compound  case  theory  remark  ratio of forward rate constants for H and D, k_f(H)/k_f(D), at 125 °C  ratio of forward rate constants for H and D, k_f(H)/k_f(D), at 400 °C
threefold-coordinated Si with two C and one O neighbours near the SiO2/3C-SiC(001) interface  0.8 Å into the 3C-SiC from interface 1, total charge 0, reaction: Si• + HF → Si-F + H  r²SCAN + harmonic transition-state theory  one path at one site in one model; the released atom ends up bonded, not free; only H's modes are counted, with one too many at the saddle; no tunnelling; not checked against measurements  2.1  1.5